Simulation summary

compound	system	theory	remark	log₁₀ of the desorption rate coefficient in s⁻¹ at 200 °C	log₁₀ of the desorption rate coefficient in s⁻¹ at 300 °C	log₁₀ of the desorption rate coefficient in s⁻¹ at 400 °C
CHCF on Ir(100)	-	detailed balance with unit sticking on rev-vdW-DF2	this method missed its lab check on binding energies	-29.1	-21.0	-15.3
cyclo[C(CH<sub>2</sub>)CHCHCHCH]* on Rh(100)	-	detailed balance with unit sticking on RPBE//rev-vdW-DF2	the same calculation in rev-vdW-DF2 missed its lab check on binding energies	-6.1	-1.8	1.1
Al(C<sub>2</sub>H<sub>5</sub>)<sub>3</sub>* on Al/Ru-terminated RuAl(110)	-	detailed balance with unit sticking on rev-vdW-DF2	this method missed its lab check on binding energies	-5.6	-1.2	1.9
Al(CH<sub>3</sub>)<sub>2</sub>(iPr-amd) adsorbed on Al-terminated NiAl(100)	iPr-amd: N,N'-diisopropylacetamidinate	detailed balance with unit sticking on r2SCAN+rVV10//rev-vdW-DF2	the same calculation in rev-vdW-DF2 missed its lab check on binding energies; some starts fell apart, so it may be short-lived	-4.7	-0.1	3.2
Al(C<sub>2</sub>H<sub>5</sub>)F<sub>2</sub> adsorbed on the Al-terminated Ni<sub>2</sub>Al<sub>3</sub>(10-11) surface	-	detailed balance with unit sticking on r2SCAN+rVV10//rev-vdW-DF2	the same calculation in rev-vdW-DF2 missed its lab check on binding energies	-9.3	-4.6	-1.4
Al(CH3)2Cp adsorbed on Al/Cu-terminated η2-CuAl(001) (axes b < c < a)	-	detailed balance with unit sticking on optB88-vdW//rev-vdW-DF2	the same calculation in rev-vdW-DF2 missed its lab check on binding energies	1.8	4.7	6.7
C(CH<sub>3</sub>)(SiI<sub>3</sub>)CHCHCHCH ring adsorbed on the silicon-terminated (210) face of HfSi (axes ordered b < c < a)	-	detailed balance with unit sticking on rev-vdW-DF2	this method missed its lab check on binding energies; an adsorbate has partly split; some starts fell apart, so it may be short-lived	-7.5	-3.0	0.2
CH3CCH adsorbed on Al/Cu-terminated θ-CuAl2(101)	-	detailed balance with unit sticking on rev-vdW-DF2	this method missed its lab check on binding energies	-2.5	0.9	3.3
SiH<sub>3</sub>CH<sub>3</sub> on the Mo/Si-terminated (110) surface of tetragonal MoSi<sub>2</sub>	-	detailed balance with unit sticking on RPBE//rev-vdW-DF2	the same calculation in rev-vdW-DF2 missed its lab check on binding energies	10.3	11.3	12.0